Simulation summary

When SrZrPt2 (P4/mmm) is calculated with DFT-PBEsol, the single-crystal elastic constant C13 is 61.46 GPa, the single-crystal elastic constant C33 is 161.7 GPa, the single-crystal elastic constant C44 is 31.28 GPa, the intraband plasma frequency ω<sub>p</sub> (isotropic average) is 4.571 eV, the basal-plane Drude plasma energy ħω_p is 4.971 eV and the ω<sub>p</sub> ∥ c is 3.640 eV.
When intermetallic LaHfRh<sub>2</sub> (#123) is calculated with SG4, the single-crystal elastic constant C13 is 105.8 GPa, the single-crystal elastic constant C33 is 209.9 GPa, the single-crystal elastic constant C44 is 24.35 GPa, the intraband plasma frequency ω<sub>p</sub> (isotropic average) is 4.653 eV, the basal-plane Drude plasma energy ħω_p is 4.622 eV and the ω<sub>p</sub> ∥ c is 4.716 eV.
When Ba<sub>2</sub>Ca<sub>2</sub>P<sub>2</sub>O (#139) is calculated with DFT-PBEsol, the single-crystal elastic constant C13 is 23.47 GPa, the single-crystal elastic constant C33 is 92.86 GPa, the single-crystal elastic constant C44 is 23.78 GPa, the Poisson's ratio (Hill) is 0.233, the isotropic aggregate V<sub>P</sub> is 4.902 km/s and the shear sound speed (polycrystalline) is 2.891 km/s.
When intermetallic MgRuGa (#107) is calculated with DFT-HSE06, the single-crystal elastic constant C13 is 53.20 GPa, the single-crystal elastic constant C33 is 89.54 GPa, the single-crystal elastic constant C44 is 73.70 GPa, the Poisson's ratio (Hill) is 0.205, the isotropic aggregate V<sub>P</sub> is 5.033 km/s and the shear sound speed (polycrystalline) is 3.065 km/s.
We ran DFT-PBEsol on intermetallic Cr<sub>2</sub>MoMn (#166) (remark: doubtful) and found that its single-crystal elastic constant C13 is 143.4 GPa, its single-crystal elastic constant C33 is 352.6 GPa, its single-crystal elastic constant C44 is 127.5 GPa, its highest phonon frequency at q = 0 for the cell used in the calculation is 271.5 cm^-1, its Poisson's ratio (Hill) is 0.268 and its isotropic aggregate V<sub>P</sub> is 6.508 km/s.
When Lu2Al2GaN5 (R-3m) is calculated with DFT-HSE06, the single-crystal elastic constant C13 is 93.19 GPa, the single-crystal elastic constant C33 is 489.5 GPa, the single-crystal elastic constant C44 is 110.9 GPa, the Poisson's ratio (Hill) is 0.278, the isotropic aggregate V<sub>P</sub> is 6.623 km/s and the shear sound speed (polycrystalline) is 3.671 km/s.
We ran DFT-PBEsol on Mg<sub>2</sub>ZnSeTe<sub>2</sub> (#119) and found that its single-crystal elastic constant C13 is 37.07 GPa, its single-crystal elastic constant C33 is 55.77 GPa, its single-crystal elastic constant C44 is 21.75 GPa, its Poisson's ratio (Hill) is 0.336, its isotropic aggregate V<sub>P</sub> is 3.916 km/s and its shear sound speed (polycrystalline) is 1.945 km/s.
We ran DFT-PBEsol on ZnBeSi<sub>2</sub>As<sub>4</sub> (#82) and found that its single-crystal elastic constant C13 is 54.97 GPa, its single-crystal elastic constant C33 is 127.3 GPa, its single-crystal elastic constant C44 is 64.39 GPa, its Poisson's ratio (Hill) is 0.234, its isotropic aggregate V<sub>P</sub> is 5.723 km/s and its shear sound speed (polycrystalline) is 3.374 km/s.
When LaLiSTe (R-3m) is calculated with DFT-PBEsol, the single-crystal elastic constant C13 is 30.41 GPa, the single-crystal elastic constant C33 is 64.03 GPa, the single-crystal elastic constant C44 is 23.48 GPa, the Poisson's ratio (Hill) is 0.306, the isotropic aggregate V<sub>P</sub> is 3.893 km/s and the shear sound speed (polycrystalline) is 2.058 km/s.
When SrCa2O3 (P-3m1) is calculated with DFT-PBEsol, the single-crystal elastic constant C13 is 61.91 GPa, the single-crystal elastic constant C33 is 200.1 GPa, the single-crystal elastic constant C44 is 74.91 GPa, the Poisson's ratio (Hill) is 0.229, the isotropic aggregate V<sub>P</sub> is 7.031 km/s and the shear sound speed (polycrystalline) is 4.171 km/s.
We ran DFT-PBEsol on BaHfSb2 (R-3m) and found that its single-crystal elastic constant C13 is 44.89 GPa, its single-crystal elastic constant C33 is 92.16 GPa, its single-crystal elastic constant C44 is 45.70 GPa, its Poisson's ratio (Hill) is 0.287, its isotropic aggregate V<sub>P</sub> is 3.486 km/s and its shear sound speed (polycrystalline) is 1.907 km/s.
We ran DFT-PBEsol on Zr<sub>2</sub>CP (#166) and found that its single-crystal elastic constant C13 is 122.4 GPa, its single-crystal elastic constant C33 is 310.2 GPa, its single-crystal elastic constant C44 is 150.2 GPa, its Poisson's ratio (Hill) is 0.233, its isotropic aggregate V<sub>P</sub> is 7.455 km/s and its shear sound speed (polycrystalline) is 4.398 km/s.
We ran rVV10 on MgBi2Te4 (R-3m) and found that its single-crystal elastic constant C13 is 24.75 GPa, its single-crystal elastic constant C33 is 46.36 GPa, its single-crystal elastic constant C44 is 21.75 GPa and its Poisson's ratio (Hill) is 0.276.
We ran DFT (LDA) on barium magnesium telluride (BaMgTe<sub>2</sub>) (#166) and found that its single-crystal elastic constant C13 is 32.38 GPa, its single-crystal elastic constant C33 is 71.17 GPa, its single-crystal elastic constant C44 is 27.50 GPa, its Poisson's ratio (Hill) is 0.293, its isotropic aggregate V<sub>P</sub> is 3.665 km/s and its shear sound speed (polycrystalline) is 1.982 km/s.
We ran DFT-PBEsol on Pb8SSe3Te4 (R-3m) and found that its single-crystal elastic constant C13 is 38.83 GPa, its single-crystal elastic constant C33 is 70.20 GPa, its single-crystal elastic constant C44 is 46.48 GPa, its Poisson's ratio (Hill) is 0.260, its isotropic aggregate V<sub>P</sub> is 3.250 km/s and its shear sound speed (polycrystalline) is 1.852 km/s.
We ran DFT-PBEsol on intermetallic BaLa<sub>2</sub>Ag (#99) and found that its single-crystal elastic constant C13 is 18.11 GPa, its single-crystal elastic constant C33 is 36.82 GPa, its single-crystal elastic constant C44 is 17.39 GPa, its intraband plasma frequency ω<sub>p</sub> (isotropic average) is 3.375 eV, its basal-plane Drude plasma energy ħω_p is 3.337 eV and its ω<sub>p</sub> ∥ c is 3.449 eV.
When MgZn<sub>5</sub>S<sub>4</sub>Se<sub>2</sub> (#156) is calculated with DFT-PBEsol, the single-crystal elastic constant C13 is 41.97 GPa, the single-crystal elastic constant C33 is 127.8 GPa, the single-crystal elastic constant C44 is 21.64 GPa, the Poisson's ratio (Hill) is 0.324, the isotropic aggregate V<sub>P</sub> is 5.003 km/s and the shear sound speed (polycrystalline) is 2.552 km/s.
When intermetallic TaRuAl (#107) is calculated with DFT-PBEsol, the single-crystal elastic constant C13 is 163.9 GPa, the single-crystal elastic constant C33 is 247.8 GPa, the single-crystal elastic constant C44 is 107.2 GPa, the intraband plasma frequency ω<sub>p</sub> (isotropic average) is 2.827 eV, the basal-plane Drude plasma energy ħω_p is 2.573 eV and the ω<sub>p</sub> ∥ c is 3.276 eV.
When silver rhodium telluride (AgRhTe<sub>2</sub>) (#166) is calculated with DFT-PBEsol, the single-crystal elastic constant C13 is 55.68 GPa, the single-crystal elastic constant C33 is 185.8 GPa, the single-crystal elastic constant C44 is 4.69 GPa, the intraband plasma frequency ω<sub>p</sub> (isotropic average) is 1.696 eV, the basal-plane Drude plasma energy ħω_p is 1.673 eV and the ω<sub>p</sub> ∥ c is 1.741 eV.
When BeZn<sub>4</sub>SSe<sub>4</sub> (#160) is calculated with DFT-PBEsol, the single-crystal elastic constant C13 is 40.83 GPa, the single-crystal elastic constant C33 is 134.3 GPa, the single-crystal elastic constant C44 is 28.73 GPa, the Poisson's ratio (Hill) is 0.298, the isotropic aggregate V<sub>P</sub> is 4.771 km/s and the shear sound speed (polycrystalline) is 2.561 km/s.
When Al<sub>3</sub>As<sub>2</sub>Sb (#119) is calculated with DFT-HSE06, the single-crystal elastic constant C13 is 48.85 GPa, the single-crystal elastic constant C33 is 104.6 GPa, the single-crystal elastic constant C44 is 50.30 GPa, the Poisson's ratio (Hill) is 0.252, the estimated Vickers hardness (empirical correlation) is 6.018 GPa and the isotropic aggregate V<sub>P</sub> is 5.537 km/s.
We ran DFT-PBEsol on intermetallic TaAgAl<sub>2</sub> (#123) and found that its single-crystal elastic constant C13 is 101.7 GPa, its single-crystal elastic constant C33 is 165.3 GPa, its single-crystal elastic constant C44 is 58.79 GPa, its intraband plasma frequency ω<sub>p</sub> (isotropic average) is 4.333 eV, its basal-plane Drude plasma energy ħω_p is 4.425 eV and its directionally averaged resistivity–mean free path product is 17.07 10⁻¹⁶ Ω m².
When Hf<sub>3</sub>S<sub>5</sub>Se (#146) is calculated with HSE06+D3(BJ), the single-crystal elastic constant C13 is 11.00 GPa, the single-crystal elastic constant C33 is 54.34 GPa, the single-crystal elastic constant C44 is 15.60 GPa and the Poisson's ratio (Hill) is 0.209.
When lithium aluminum selenide (#115) is calculated with rev-vdW-DF2, the single-crystal elastic constant C13 is 12.31 GPa, the single-crystal elastic constant C33 is 18.24 GPa, the single-crystal elastic constant C44 is 11.29 GPa and the Poisson's ratio (Hill) is 0.211.